First-principles data

Crystal  Space group  Case  Functional  Remark  Highest zone-center phonon frequency [cm-1]
tetragonal AlHfC2  P4/mmm  -2.4% uniaxial strain along [001]  HISS  without LO-TO splitting  736
trigonal Mg5Cd3S6Se2  P3m1  -  DFT (r2SCAN)  without LO-TO splitting  407
rhombohedral PbNa2GeCl6  R3  -  hybrid DFT (HSE06)  without LO-TO splitting  278
hexagonal Rh3Ta  P63/mmc  -  SevenNet-0 (machine-learned potential)  without LO-TO splitting  194
orthorhombic Al2CoY  Cmcm  -  DFT (PBEsol)  without LO-TO splitting  348
Cd3Zn2Te5  I-4m2  -  DFT (PBEsol)  without LO-TO splitting  184
cubic AuCaBaAs  F-43m  -  WC  without LO-TO splitting  137
trigonal Sn2CaSe3  P-3m1  -  MACE-MPA-0 (machine-learned potential)  without LO-TO splitting  213
hexagonal molybdenum mononitride (MoN)  P63/mmc  -1.2% biaxial strain in the (11-20) plane  hybrid DFT (HSE06)  without LO-TO splitting  658
hexagonal Ag4AuZr  P6/mmm  on the lattice of ZrAuZn4  DFT (PBEsol)  without LO-TO splitting  289
Al3N2Sb  I-4m2  -  HISS  without LO-TO splitting  759
monoclinic Zr3HfSc  Cm  +2.4% biaxial strain in the (001) plane  DFT (PBEsol)  without LO-TO splitting  188
hexagonal NiYSb  P63/mmc  -  PET-OMat-S (machine-learned potential)  without LO-TO splitting  228
rhombohedral ordered CdS0.75Se0.25  R3m  -  DFT (PBEsol)  without LO-TO splitting  291
orthorhombic Zn2Pt4ScYSr2  C222  -  DFT (r2SCAN)  without LO-TO splitting  238
rhombohedral ordered LuTe0.5S0.5  R3m  on the lattice of Sc2TeS  DFT (r2SCAN)  without LO-TO splitting  347
tetragonal In2YBa  P4/mmm  -  PET-OMAD-S (machine-learned potential)  without LO-TO splitting  127
orthorhombic Hf4CN3  Cmmm  -  PET-OMAD-S (machine-learned potential)  without LO-TO splitting  646
orthorhombic Si2Ge3C  Imm2  at 5 GPa  SevenNet-0 (machine-learned potential)  doubtful: it relaxed to a cell whose proportions differ from the given one's by over 8%; without LO-TO splitting  622
cubic SnScBa2O6  Fm-3m  -  DFT (LDA)  without LO-TO splitting  734
CsF2  I4/mmm  +1.8% shear strain between [110] and [001]  PET-OMAD-S (machine-learned potential)  doubtful: the differences between the cells may be largely numerical noise or rounding; without LO-TO splitting  369
hexagonal Ru3Mo  P63/mmc  on the lattice of MoCo3  DFT (PBEsol)  without LO-TO splitting  394
tetragonal Cu5Ag  P4/mmm  at 5 GPa  PET-MAD-S 1.6 (machine-learned potential)  without LO-TO splitting  257
Mo5Pt  Cmmm  -  DFT (r2SCAN)  without LO-TO splitting  237